Simulation summary

GaAcF$_{6}$ [R$\bar{3}$m] (pressure: 8 GPa) was studied in TASK, where its calculated E$_{g}$ equals 9.57 eV.
Within evGW0@r²SCAN, BSe [P$\bar{3}$m1] is found to have a calculated minimum direct band gap of 4.395 eV.
Within GGA-PBEsol, PbGe$_{3}$Si [Imm2] is found to have a bulk elastic modulus of 58 GPa.
Within r²SCAN, Ga$_{4}$AsSb$_{3}$ [I$\bar{4}$2m] is found to have a unit-cell parameter a of 6.019 Å, a lattice constant c of 12.02 Å, a theoretical density of 5.485 g/cm³ and a mean NN distance of 2.546 Å.
As measured, unstrained BN (hexagonal, P63/mmc) has a band gap of 5.97 eV (bulk). w-BN [P6$_{3}$mc] (-0.5% equibiaxial strain in (11$\bar{2}$0)) was studied in TASK, where its calculated E$_{g}$ equals 6.24 eV.
Within GGA-PBEsol, LiSnP [R-3m] is found to have an atomic volume of 20.2 Å3/atom.
SnPtO [P3m1] was studied in r²SCAN+rVV10 (remark: doubtful: the cell is unstable against strain in DFT), where its single-crystal elastic constant C11 equals 145.5 GPa, its single-crystal elastic constant C12 equals 126.7 GPa, its single-crystal elastic constant C13 equals 53.13 GPa, its single-crystal elastic constant C33 equals 76.66 GPa and its single-crystal elastic constant C44 equals -28.09 GPa.
InSc$_{2}$N$_{3}$ [Immm] was studied in r²SCAN, where its atomic volume equals 11.9 Å3/atom.
Within LDA, Nb$_{3}$ZrC$_{4}$ [Pm$\bar{3}$m] is found to have a formation energy of -0.70 eV atom⁻¹.
In2GaAlSb4 [I-4] was studied in SCAN, where its calculated minimum direct band gap equals 0.210 eV.
Zn$_{2}$Cd$_{3}$Se$_{2}$Te$_{3}$ [R3m] was studied in PET-OMat-S (machine-learned potential), where its atomic volume equals 31.0 Å3/atom.
CoIrV [P6$_{3}$/mmc] (-0.75% equibiaxial strain in (0001)) was studied in r²SCAN, where its lattice strain Δd/d$_{0}$ of the (0001) planes equals 0.434 %.
Within vdW-DF2, In$_{3}$ScO$_{6}$ [Pmn2$_{1}$] is found to have a formation energy of -2.08 eV atom⁻¹.
AlCu$_{2}$Au [Pmmm] was studied in r²SCAN, where its theoretical density equals 10.62 g/cm³, its mean NN distance equals 2.589 Å, its unit-cell parameter a equals 2.998 Å, its unit-cell parameter b equals 3.332 Å, its lattice constant c equals 5.492 Å and its average nearest-neighbor distance at the 12-coordinate Al site equals 2.676 Å.
Within r²SCAN, Ru$_{2}$MoMg [P4/mmm] is found to have a room-temperature resistivity of 25.1 micro-ohm cm.
Al$_{3}$In$_{3}$Sb$_{2}$As$_{4}$ [P3m1] was studied in HSE, where its lowest optical phonon frequency at Γ (imaginary shown as negative) equals 31.32 cm-1.